Computed values

4H-silicon carbide, nickel interstitial, net spin 1 μB at charge +1 and 0 μB at charge 0 by DD-r2SCAN (remark: such values missed their lab check) => vertical emission energy for recombination of a conduction band electron with the defect in charge state +1 2.23 eV, vertical optical ionization energy, electron to the conduction band, initial charge state 0 3.06 eV, vertical optical emission energy, defect to valence band, charge 0 before capture 0.44 eV, vertical absorption energy for exciting a valence band electron to the defect at charge +1 1.27 eV